Calculated properties

At the DFT-r2SCAN level, Fe5Ag3PtNi [Pmm2] (remark: doubtful: it includes the strain energy of another functional's geometry) shows an energy of mixing from Fe5Pt4Ni and Fe5Ag4Ni in the Pmmm structure of -6.370 meV/atom.
According to EAM (force field), Fe5AgPt3Ni [Pmm2] (remark: doubtful: the cell and its end members may not have kept one structure) has an energy of mixing from Fe5Pt4Ni and Fe5Ag4Ni in the Pmmm structure of 30.2 meV/atom.